cubic Pa2TcCu in Fm-3m by r²SCAN -> bulk modulus B 135 GPa